DFT (PBEsol) gives LaSc5N6 (P-3m1) a lowest zone-center optical phonon frequency (negative if imaginary) of 53.03 cm-1. WC predicts that Sc3PtZn2 (P-3m1) has a density of states within about 0.2 eV of the Fermi energy of 0.696 states/eV per atom. RPA@r²SCAN predicts that Ti2V3Ni (No. 166) has a ΔHf of -0.11 eV/atom. DFT (PBEsol) gives CdSc2S4 (P-42m) a lowest zone-center optical phonon frequency (negative if imaginary) of 65.65 cm-1, a direction-averaged optical dielectric constant of 5.564, a directionally averaged long-wavelength refractive index of 2.359 and a birefringence n∥ − n⊥ relative to the optic axis of -0.057. DFT-LDA predicts that Ti6Si2C (No. 189) has a ΔHf of -0.72 eV/atom. SevenNet-l3i5 (machine-learned potential) gives W3Rh2Pt (P3m1) (remark: without LO-TO splitting) a highest-frequency Γ mode without LO–TO splitting of 207 cm-1. DFT (r2SCAN) predicts that V2B3 (No. 63) (under uniaxial strain of +1% in the [100] direction) has a calculated E_gap of 0.00 eV. optB88-vdW predicts that Ag4InBi3Sb4 (No. 6) has a density of states within about 0.4 eV of the Fermi energy of 0.433 states/eV per atom. DFT (PBEsol) gives WAlN2 (No. 156) a V/N of 11.0 A^3/atom. hybrid DFT (HSE06) gives TiCoNiAl (No. 216) a net spin moment of 0.50 Bohr magnetons per atom. DFT-LDA gives Co3Si (No. 194) (under uniaxial strain of +2.4% in the [0001] direction) a V/N of 10.0 A^3/atom. DFT (PBEsol) predicts that BaSbAuTe3 (No. 11) has a V/N of 32.1 A^3/atom. hybrid DFT (HSE06) predicts that LiYTe2 (No. 156) has a me* of 0.61 m₀. BEEF-vdW gives Mo6CuAg (No. 200) a density of states within about 0.2 eV of the Fermi energy of 0.873 states/eV per atom. DFT (PBEsol) predicts that NbWS3Se (No. 156) has a density of states within about 0.2 eV of the Fermi energy of 0.502 states/eV per atom. rVV10 gives SrGa2H6 (R3m) (remark: without LO-TO splitting) a highest-frequency Γ mode without LO–TO splitting of 1795 cm-1. PBEsol0 gives CrAlS3 (No. 36) (constrained to the CrAlSe3 lattice) a net spin moment of 0.60 Bohr magnetons per atom. DFT (r2SCAN) predicts that LaWN3 (No. 11) (remark: without LO-TO splitting) has a highest-frequency Γ mode without LO–TO splitting of 955 cm-1. DFT (PBEsol) gives InHCl (No. 139) (remark: without LO-TO splitting) a highest-frequency Γ mode without LO–TO splitting of 4126 cm-1. DFT (PBEsol) predicts that ordered Sc0.25In0.25Al0.5N (No. 115) (remark: without LO-TO splitting) has a highest-frequency Γ mode without LO–TO splitting of 737 cm-1. TASK gives Pb4SnSTe4 (R3m) a calculated lowest direct bandgap of 1.126 eV. DFT (PBEsol) predicts that ordered Cd0.5Hg0.5Se0.5Te0.5 (No. 24) (remark: without LO-TO splitting) has a highest-frequency Γ mode without LO–TO splitting of 176 cm-1. DFT (r2SCAN) gives ScHfN (No. 187) a V/N of 15.4 A^3/atom. hybrid DFT (HSE06) predicts that ordered Cd0.75Zn0.25Se (No. 38) (sheared by +2.4% between the [010] and [100] axes) has a nearest-neighbor distance averaged over all atoms of 2.567 Å, a shortest bond length from Se to its first coordination sphere of 2.497 Å and a longest Se bond length in the first coordination shell of 2.675 Å. SCAN+rVV10 predicts that Fe7Pd (No. 166) has a net spin moment of 2.46 Bohr magnetons per atom. DFT-LDA predicts that Ti5VC3 (No. 157) (remark: doubtful: it includes the strain energy of another functional's geometry) has a ΔHf of -0.62 eV/atom. optB88-vdW gives YHf2Ir2 (Fmmm) a density of states within about 0.4 eV of the Fermi energy of 0.798 states/eV per atom. DFT-LDA predicts that ordered Mg0.25Cd0.75Te (No. 121) has a ΔHf of -0.48 eV/atom. hybrid DFT (HSE06) gives MnCoZn4 (P4/mmm) (remark: doubtful) a ΔHf of -0.02 eV/atom. PET-MAD-S 1.6 (machine-learned potential) gives CuSiP2 (I-42d) (on the lattice of CuGeP2) a lowest zone-center optical phonon frequency (negative if imaginary) of 118.9 cm-1. r²SCAN+rVV10 predicts that ZnTlAlSe2STe (No. 1) has a ΔHf of -0.65 eV/atom. DFT (r2SCAN) gives LaAgF4 (No. 123) a V/N of 15.9 A^3/atom.